Calculated properties

[HSE06 hybrid DFT] missing O atom near the interface of amorphous HfO₂ with amorphous In₃GaZn₂O₈, 1.2 Å into the amorphous HfO2 from interface 2, at a site bonded to 3 Hf (remark: one site in one model; the defect moves or rebonds away from this site): net spin magnetic moment in charge state +2 = 0.00 Bohr magnetons, R_min(Hf-Hf) across the vacancy (charge +2) = 3.26 Å
[HSE06 hybrid DFT] an O vacancy with added N near the interface of amorphous SiO2 on amorphous InGaZnO4 (model 2), 0.5 Å into the amorphous InGaZnO4 from interface 2 (remark: one site in one model): net spin magnetic moment in charge state 0 = 1 Bohr magnetons, d_min of the N atom (bond to Si, q = 0) = 1.718 Å, IAO charge of the N atom, charge state 0 = -0.73 e, peak single-atom spin from Hirshfeld population analysis, on N, in the 0 charge state = 0.78 Bohr magnetons
[HSE06 hybrid DFT] H interstitial near the nitrided SiO₂/4H-SiC interface on the polar faces, 4.9 Å into the 4H-SiC from interface 1, the Si face, (0001), of 4H-SiC against nitrided SiO2, bonded to 1 C + 1 Si at charge +1, bonded to 2 Si at charge -1 (remark: one site in one model; its depth differs with its charge): net spin magnetic moment in charge state -1 = 0.00 Bohr magnetons, d_min of the H atom (bond to Si, q = -1) = 1.737 Å, IAO charge of the H atom, charge state -1 = -0.31 e
[HSE06 hybrid DFT] an N vacancy near the interface of SiO2 on Si3N4, 1.8 Å into the amorphous Si3N4 from interface 1, at a site bonded to 3 Si (remark: one site in one model): net spin magnetic moment in charge state -1 = 0.00 Bohr magnetons, R_min(Si-Si) across the vacancy (charge -1) = 2.49 Å
[HSE06 hybrid DFT] N replacing O, plus added H, near the interface of an amorphous HfO₂ layer on amorphous InGaZn₄O₇, 6.7 Å into the amorphous InGaZn4O7 from interface 1 (remark: one site in one model; the passivant doesn't stay bonded at the defect; its depth differs with its charge): net spin magnetic moment in charge state +2 = 0.00 Bohr magnetons
[HSE06+D3(BJ)] an O vacancy near the interface of amorphous SiO2 on monolayer MoS2, 2.7 Å into the amorphous SiO2 from interface 1, at a site bonded to 2 Si (remark: one site in one model): net spin magnetic moment in charge state +1 = 1 Bohr magnetons, R_min(Si-Si) across the vacancy (charge +1) = 4.87 Å, peak single-atom spin from Hirshfeld population analysis, on Si, in the +1 charge state = 0.74 Bohr magnetons
[HSE06 hybrid DFT] O vacancy plus added NH near the interface between amorphous Al₂O₃ and the amorphous InGaZnO₄ beneath it, 2.0 Å into the amorphous Al2O3 from interface 1 (remark: one site in one model): net spin magnetic moment in charge state +2 = 0.00 Bohr magnetons
[HSE06 hybrid DFT] I substitutional at the S site of freestanding single-layer 2H-WS₂ (remark: the spin is unsure; such sites, shapes and spins missed their lab check): total spin moment, charge state -1 = 2 Bohr magnetons
[HSE06 hybrid DFT] Co on Mo's site in free-standing monolayer 2H-MoS2 (remark: such sites, shapes and spins missed their lab check): total spin moment, charge state 0 = 3 Bohr magnetons, d(Co–S) to the nearest neighbour at q = 0 = 2.39 Å, Bader charge of the Co atom in charge state 0 = 0.89 e, total spin moment, charge state -1 = 4 Bohr magnetons, d(Co–S) to the nearest neighbour at q = -1 = 2.41 Å, Bader charge of the Co atom in charge state -1 = 0.92 e
[HSE06 hybrid DFT] ordinary bond between two Si atoms with extra S close to where SiO₂ meets the (001) face of silicon (interface model 2), 1.9 Å into the Si from interface 1 (remark: one site in one model; the passivant doesn't stay bonded at the defect; the defect moves or rebonds away from this site): net spin magnetic moment in charge state 0 = 0.00 Bohr magnetons, d_min of the S atom (bond to Si, q = 0) = 2.098 Å, IAO charge of the S atom, charge state 0 = -0.36 e
[HSE06 hybrid DFT] an O vacancy near the interface of HfO2/SiO2 on Si(001), 0.5 Å into the amorphous SiO2 from interface 2, the first interface of SiO2 with HfO2, at a site bonded to 2 Hf + 1 Si (remark: one site in one model; the defect moves or rebonds away from this site): net spin magnetic moment in charge state +2 = 0.00 Bohr magnetons, shortest Si-Hf internuclear distance across the vacancy with the defect in charge state +2 = 3.28 Å
[HSE06 hybrid DFT] Zr interstitial within a freestanding 1T-ZrSe₂ monolayer (remark: the same atoms are lower as another defect; a carrier spreads over the cell; such sites, shapes and spins missed their lab check): total spin moment, charge state +1 = 1 Bohr magnetons
[HSE06 hybrid DFT] Rh substitutional at the Mo site of freestanding single-layer 2H-MoTe₂ (remark: such sites, shapes and spins missed their lab check): total spin moment, charge state +2 = 1 Bohr magnetons, d(Rh–Te) to the nearest neighbour at q = +2 = 2.59 Å, Bader charge of the Rh atom in charge state +2 = -0.37 e, d(Rh–Te) to the nearest neighbour at q = +1 = 2.63 Å, Bader charge of the Rh atom in charge state +1 = -0.34 e, d(Rh–Te) to the nearest neighbour at q = 0 = 2.59 Å
[HSE06 hybrid DFT] Na substitutional at the W site of freestanding single-layer 2H-WSe₂ (remark: such sites, shapes and spins missed their lab check): total spin moment, charge state +1 = 0.0 Bohr magnetons, d(Na–Se) to the nearest neighbour at q = +1 = 2.71 Å, Bader charge of the Na atom in charge state +1 = 0.80 e, total spin moment, charge state 0 = 1 Bohr magnetons, d(Na–Se) to the nearest neighbour at q = 0 = 2.70 Å, Bader charge of the Na atom in charge state 0 = 0.80 e
[HSE06 hybrid DFT] interstitial H near the interface of amorphous HfO2 on amorphous InGa3Zn2O8, 4.9 Å into the amorphous InGa3Zn2O8 from interface 1, bonded to 1 O at charge +1, bonded to 1 Ga + 1 Zn at charge -1 (remark: one site in one model): net spin magnetic moment in charge state -1 = 0.00 Bohr magnetons, d_min of the H atom (bond to Zn, q = -1) = 1.63 Å, IAO charge of the H atom, charge state -1 = -0.36 e
[HSE06 hybrid DFT] O vacancy with added F near the amorphous HfO₂/amorphous InGaZnO₄ interface, 1.0 Å into the amorphous InGaZnO4 from interface 1 (remark: one site in one model): net spin magnetic moment in charge state -1 = 0.00 Bohr magnetons, d_min of the F atom (bond to Hf, q = -1) = 2.027 Å, IAO charge of the F atom, charge state -1 = -0.56 e